Simulation summary

L11 AgSbTe2 (11-20), film 8.7 angstroms in thickness | r²SCAN | valence band maximum below the vacuum level 4.4 eV
BaPtSb (P-6m2), (11-20) surface, 9.1 Å film | SevenNet-l3i5 (machine-learned potential) | surface energy γ 0.5 J/m2
HfGeN2O (010) (No. 9), film 9.3 angstroms in thickness | TPSS | computed direct band gap 1.830 eV
Ru3Rh4 (C2/m) | PET-OMAD-S (machine-learned potential) | volume per atom 13 A^3/atom
MgSnO3, (0001) film, about 10 Å thick, with Zn for the outermost Mg | GGA-PBE | mean nearest-neighbour distance 2.006 Å | thickness excluding van der Waals radii 7.487 Å | minimum distance d_min from a substitution site to any atom in the rest of the slab 1.903 Å
Sr2MgB2S6 (100) (No. 12), film 14.5 angstroms in thickness | RPBE | valence band maximum below the vacuum level 4.4 eV
ordered Mg0.5Cd0.5Se0.25Te0.75 (No. 5) | GGA-PBEsol | K0 41 GPa
InGaO3 II, neutral Ga_In center, 30-atom host supercell, chemical potentials taken from the elemental phases | MACE-MPA-0 (machine-learned potential) | formation enthalpy -0.2 eV